Simulation summary

1. N≡Ge3 in place of •Ge≡Ge3 near the (001) Ge/Al2O3 interface, 0.3 Å deep in Ge, interface 1, top Al2O3/Ge(001) interface: HISS (remark: one site in one model; a metastable level in HSE06; the defect moves or rebonds away from this site; the same calculation in HSE06 missed its lab check) energy of the +2/+1 charge transition level above the valence-band maximum of germanium 0.12 eV
2. missing O atom near the interface of a GeO2 film on Ge(001), site in the amorphous GeO2 film, 4.9 Å off interface 2, CN = 2 (Ge): HISS (remark: one site in one model; a metastable level in HSE06; the same calculation in HSE06 missed its lab check) energy of the -1/-2 charge transition level above the valence-band maximum of germanium 0.38 eV